{"compound": "the gas-phase reaction Ti(NMe2)3(Me-amd) → Ti(NMe2)3 + Me-amd", "system": "Me-amd: N,N'-dimethylacetamidinato", "method": "PBE0-D3(BJ)", "shortest Ti-N distance to the leaving ligand in the reactant [Å]": 2.073, "longest Ti-N distance to the leaving ligand in the reactant [Å]": 2.217, "total Wiberg-Mayer bond order to the leaving ligand": 0.86, "Bader charge on the leaving ligand in the reactant [e]": -0.62, "electronic dissociation energy to unrelaxed fragments [kJ/mol]": 454}